Calculated properties

TbTmGeCl2 (P3m1) by r²SCAN+rVV10 shifted to the HSE06 gap => refractive index in the long-wavelength limit 3.44, clamped-ion dielectric permittivity ε(∞) 11.9, RI at 589 nm 2.32, optical birefringence (λ → ∞) 1.132, birefringence Δn at 589 nm 0.971, absorption threshold for vertical transitions at α = 1 μm⁻¹ 0.91 eV
Y₄RhPd₂ (R3̄m, #166) by r2SCAN => electron occupation of the 4d subshell per yttrium atom 2.0, yttrium 4d band centre (filled states only, Fermi level at zero) -2.21 eV, electron occupation of the 4d subshell per rhodium atom 8.4, rhodium 4d band centre (filled states only, Fermi level at zero) -2.50 eV, electron occupation of the 4d subshell per palladium atom 9.2, palladium 4d band centre (filled states only, Fermi level at zero) -3.72 eV
NdMoBO₆ (P2₁/c, #14) by r2SCAN => zz component of the Mo electric-field-gradient tensor in its principal axis system 10.4 ×10²¹ V/m², asymmetry parameter η of the Mo EFG tensor 0.12, magnitude of the Mo quadrupole coupling constant 5.56 MHz, position of the highest-frequency peak in the molybdenum NQR spectrum 1.66 MHz, zz component of the B electric-field-gradient tensor in its principal axis system 2.74 ×10²¹ V/m², asymmetry parameter η of the B EFG tensor 0.49
Ti11Se4 (C2/m) by r2SCAN => elastic modulus c44 92.6 GPa, elastic modulus c55 71.0 GPa, elastic modulus c66 74.7 GPa, elastic modulus c15 0.0 GPa, elastic modulus c25 3.2 GPa, elastic modulus c35 -2.9 GPa
Pd₃Au₂Ga (Cmmm, #65) by r2SCAN => Pd–Ga nearest-neighbor distance 2.62 Å, Pd–Au nearest-neighbor distance 2.70 Å
La₄SnAs₂Se (P2/m, #10) by HSE06 => theoretical band gap with SOC 0.00 eV
BaAlF₅ (P2₁2₁2₁, #19) by r2SCAN => pressure derivative of the band gap 156 meV/GPa, theoretical slope of Eg versus the natural logarithm of volume -6.65 eV, theoretical aV (lowest direct gap) -6.65 eV, bulk modulus under hydrostatic loading 42.6 GPa
C₂₆H₃₄Br₂N₂ (P1̄, #2) by r2SCAN => Eg (r2SCAN, no SOC) 3.69 eV
ZnNiP2O7 (P-1) by r²SCAN+U => atomic volume 10.9 Å^3/atom
Bi₆GaNb₃O₁₈ (P1, #1) by r²SCAN shifted to the HSE06 gap => n(589 nm) at 22° from c 2.36, refractive index at 589 nm in a direction 21° from the b axis 2.40, refractive index for 589 nm light polarised at an angle of 7° to the a-axis 2.43
TlSe-type In₀.₅Ga₀.₅Se by GW (G0W0@HSE06) => theoretical minimum direct band gap 0.60 eV, quasiparticle residue at the top of the valence band 0.78, Z_CBM 0.80
CaAu₂SnS₄ (I222, #23) by r²SCAN + spin-orbit coupling => spin-orbit-induced spin splitting in the valence band 9 meV, valence-band linear Rashba/Dresselhaus spin-splitting coefficient 0.13 eV Å, spin-orbit-induced spin splitting in the conduction band 5 meV, coefficient α of the linear-in-k spin splitting in the conduction band 0.26 eV Å
TiSnNbO6 (P-31c) by r²SCAN+U => free-carrier plasma frequency 2.65 eV, rms electron group velocity at EF 3.89 ×10⁵ m/s, product of resistivity and mean free path 27.8 ×10⁻¹⁶ Ω m², lowest Drude plasma frequency 2.45 eV, largest principal plasma frequency 2.75 eV, electrical resistivity times electron mean free path (ρ·λ) for transport along the best axis 25.0 ×10⁻¹⁶ Ω m²
MgNiAl₄ (Pmma, #51) by r2SCAN => ρλ figure of merit along the worst transport axis 22.3 ×10⁻¹⁶ Ω m²
Ni₃Cu₂ (R3̄m, #166) by r2SCAN => width of the energy range where the principal components of Re ε differ in sign 0.00 eV, absorptive part ε2 of the interband dielectric function averaged from 800 to 2500 nm 34
ordered C₂NSBr₀.₅Cl₀.₅ (Pnma, #62) by r²SCAN+rVV10 => zz component of the Br electric-field-gradient tensor in its principal axis system 81.1 ×10²¹ V/m², asymmetry parameter η of the Br EFG tensor 0.05, magnitude of the Br quadrupole coupling constant 605 MHz, position of the highest-frequency peak in the bromine NQR spectrum 303 MHz, zz component of the Cl electric-field-gradient tensor in its principal axis system 36.8 ×10²¹ V/m², asymmetry parameter η of the Cl EFG tensor 0.13
Ti₂Mn₂Ir₂AlSi (P4̄m2, #115) by r2SCAN => Mn–Si nearest-neighbor distance 2.56 Å, Ti–Ir nearest-neighbor distance 2.56 Å, Ti–Mn nearest-neighbor distance 2.56 Å, Ir–Al nearest-neighbor distance 2.59 Å
NbNi₂Zn₃ (P4/mmm, #123) by r2SCAN => E_form -0.19 eV per atom
La₂CoSnO₆ (C2/m, #12) by HSE06 => theoretical minimum direct band gap 4.23 eV, theoretical band gap with SOC 4.20 eV
K₂MgB₄N₄H₂₀ (I4₁/a, #88) by r2SCAN => B/G 2.59, vl 4.24 km/s, transverse speed of sound 2.14 km/s, Debye sound velocity vD 2.40 km/s, T_Debye 333 K, κ_min 1.0 W/(m K)
MgIr2O6 (P42/mnm) by r2SCAN (remark: With all its spins parallel, the crystal lies 11 meV per spin above this order in r2SCAN, which is far less than in the model. So its spins don't follow the model, and none of these values can be relied on) => Néel temperature TN 201 K, mean-field transition temperature TMF 274 K, paramagnetic Curie temperature θp -175 K, energy width of the spin-wave spectrum 217 meV, largest spin-wave velocity 66 km/s
NiPt₃Al₄ (R3, #146) by r2SCAN => DOS at EF with SOC 0.17 per eV per atom, cohesive energy Ec including the spin-orbit interaction 5.27 eV per atom
Nb₂FePtSn₂ (I4̄2d, #122) by r2SCAN => conduction-band effective mass parallel to the ab plane 0.31 m_e, electron effective mass along c 0.33 m_e
La₂CoGa₄Sn₂ (I4/mmm, #139) by r2SCAN => elastic modulus c11 121 GPa, elastic modulus c12 50.8 GPa, elastic modulus c13 38.5 GPa, elastic modulus c33 133 GPa, elastic modulus c44 31.1 GPa, elastic modulus c66 38.1 GPa